r²SCAN-L run on Mg2Hg4SSe5 in P3m1, -3% biaxial strain in (0001), no Poisson relaxation finished: energy relative to the unstrained cell = 18.05 meV/atom, mean in-plane stress, positive in tension = -3.543 GPa
PET-OMAD-S (machine-learned potential) run on Na2PtC6N6 in P-31m, (0001) plane strained biaxially by +1% finished: energy relative to the unstrained cell = 0.205 meV/atom, mean in-plane stress, positive in tension = 0.198 GPa
SevenNet-l3i5 (machine-learned potential) run on ScPd6Sb in P4/mmm, (100) plane strained biaxially by +2.4% finished: energy relative to the unstrained cell = 13.69 meV/atom, mean in-plane stress, positive in tension = 5.424 GPa
PBEsol run on Hf3VCo4 in P4/mmm, +2% biaxial strain in the (001) plane, other dimensions held (remark: doubtful) finished: energy relative to the unstrained cell = 12.60 meV/atom
CHGNet 0.3.0 (machine-learned potential) run on Ta4RhFe3 in P4/mmm, strained +2.25% in shear between [100] and [001] finished: energy relative to the unstrained cell = 0.675 meV/atom, shear stress = 0.711 GPa
EAM (force field) run on PtPd7 in Cmmm, -1.5% uniaxial deformation along [001] finished: energy relative to the unstrained cell = 0.998 meV/atom, uniaxial stress, positive in tension = -1.439 GPa
PBEsol run on ZrAl3-type Pd3In in I4/mmm, (001) plane strained biaxially by -0.5% finished: energy relative to the unstrained cell = 0.277 meV/atom, mean in-plane stress, positive in tension = -0.594 GPa
PET-OMat-S (machine-learned potential) run on In3ScO6 in R-3, strained +3.6% in shear between [11-20] and [0001] finished: energy relative to the unstrained cell = 3.299 meV/atom, shear stress = 2.196 GPa
HSE06 run on Ni3Pt4Cu in P4/mmm, +2% uniaxial deformation along [001] (remark: doubtful) finished: energy relative to the unstrained cell = 2.566 meV/atom, uniaxial stress, positive in tension = 2.756 GPa
PET-OMat-S (machine-learned potential) run on InBi in P4/nmm, (100) plane strained biaxially by -2.4% finished: energy relative to the unstrained cell = 3.951 meV/atom, mean in-plane stress, positive in tension = -0.677 GPa
EAM (force field) run on L10 TiAl, under uniaxial strain of +1% in the [001] direction, other dimensions fixed finished: energy relative to the unstrained cell = 1.098 meV/atom, uniaxial stress, positive in tension = 2.105 GPa
MACE-MPA-0 (machine-learned potential) run on ordered Cd0.2Zn0.8O in I4/mmm, +2% biaxial strain in (001), no Poisson relaxation finished: energy relative to the unstrained cell = 8.193 meV/atom, mean in-plane stress, positive in tension = 5.634 GPa
PBEsol run on FePt3Ni8 in P2/m, +3% biaxial strain in (100), no Poisson relaxation (remark: doubtful) finished: energy relative to the unstrained cell = 31.65 meV/atom
Stillinger-Weber (force field) run on ordered CdS0.8Se0.2 in R3m, +1% biaxial strain in (0001), no Poisson relaxation finished: energy relative to the unstrained cell = 2.398 meV/atom, mean in-plane stress, positive in tension = 1.462 GPa
PET-OMat-S (machine-learned potential) run on Rb2K2ZnP2 in R-3m, under uniaxial strain of +3.6% in the [1-100] direction, other dimensions fixed finished: energy relative to the unstrained cell = 3.413 meV/atom, uniaxial stress, positive in tension = 0.770 GPa
r2SCAN run on chalcopyrite CuGaSe2 in I-42d, +2.4% shear strain between [110] and [001] finished: energy relative to the unstrained cell = 1.747 meV/atom, shear stress = 1.061 GPa
PBEsol run on A15 V3Co, under uniaxial strain of +3% in the [110] direction, other dimensions fixed finished: energy relative to the unstrained cell = 12.32 meV/atom, uniaxial stress, positive in tension = 10.52 GPa
rev-vdW-DF2 run on Hf2Pt2S3Se5 in P3m1, -1% uniaxial deformation along [1-100] finished: energy relative to the unstrained cell = 0.881 meV/atom, uniaxial stress, positive in tension = -1.219 GPa
rev-vdW-DF2 run on gamma-SeO2 in Pmc21, (001) plane strained biaxially by -1% finished: energy relative to the unstrained cell = 0.866 meV/atom, mean in-plane stress, positive in tension = -0.758 GPa
rVV10 run on C5H5NTe3 in P-1, (001) plane strained biaxially by -1.2% (remark: doubtful: the cell isn't fully relaxed) finished: energy relative to the unstrained cell = 0.627 meV/atom, mean in-plane stress, positive in tension = -0.231 GPa
SevenNet-l3i5 (machine-learned potential) run on PtPdGeSi in Pm, -2% uniaxial deformation along [001] finished: energy relative to the unstrained cell = 1.331 meV/atom, uniaxial stress, positive in tension = -1.308 GPa
PET-OMat-S (machine-learned potential) run on FeCu3C6N6 in P-31m, (11-20) plane strained biaxially by -1.5% finished: energy relative to the unstrained cell = 1.107 meV/atom, mean in-plane stress, positive in tension = -0.574 GPa
PET-OMAD-S+D3(BJ) (machine-learned potential) run on SiSSe in P21/c, -2% uniaxial strain along [001] finished: energy relative to the unstrained cell = 1.892 meV/atom, uniaxial stress, positive in tension = -1.287 GPa
rigid-ion Morse (force field) run on SrMg4O5 in C2/m, +3% biaxial strain in the (001) plane finished: energy relative to the unstrained cell = 11.40 meV/atom, mean in-plane stress, positive in tension = 5.130 GPa